{"formula": "NiAs-type nickel selenide", "case": "(101̄1) surface plane, terminated by half a plane of Ni, with Se beneath, from the bulk band edges", "xc": "r2SCAN", "IP [eV]": 5.21}
{"formula": "RuMo2S4", "sg": "P-1", "case": "(010) surface, ending in S over MoS, from the bulk band edges", "xc": "r2SCAN", "E_vac − E_CBM [eV]": 4.56}
{"formula": "cubic barium iron tantalate", "sg": "Fm3̄m", "case": "(111) surface plane, terminated by half a plane of Fe, with BaO₃ beneath, from the bulk band edges", "xc": "r2SCAN+U", "IP [eV]": 4.32}
{"formula": "tetragonal NbRh₂Cu", "sg": "P4/mmm", "case": "(100) surface plane, RhCu-terminated, with NbRh beneath and, on the other side, NbRh-terminated, with RhCu beneath", "xc": "r2SCAN", "avg. surface energy γ_s [J/m2]": 2.41, "isotropic part of the mean tensile surface stress [N/m]": 3.2}
{"formula": "LaSe2", "sg": "P21/c", "case": "(10-1) surface, ending in La over Se", "xc": "r2SCAN+rVV10", "vertical relaxation of surface lanthanum (negative towards the centre of the slab) [Å]": -0.36}
{"formula": "tetragonal ScMnRh₂", "sg": "P4/mmm", "case": "(100) surface plane, MnRh-terminated, with ScRh beneath", "xc": "r2SCAN", "work function φ [eV]": 4.28}
{"formula": "rhombohedral LAO", "case": "excess electron self-trapped as a small polaron", "xc": "r2SCAN", "remark": "no self-trapped carrier was found", "polaron binding energy [eV]": 0.00}
{"formula": "triclinic Ca₂TiSnSi₂O₁₀", "sg": "P1̄", "case": "Si monovacancy", "xc": "r2SCAN with HSE06 band edges", "remark": "further charges may be stable", "unpaired-spin count for q = +3": 1, "unpaired-spin count for q = +2": 0.00, "unpaired-spin count for q = +1": 1, "unpaired-spin count for q = 0": 0.00, "unpaired-spin count for q = -1": 1, "unpaired-spin count for q = -3": 1}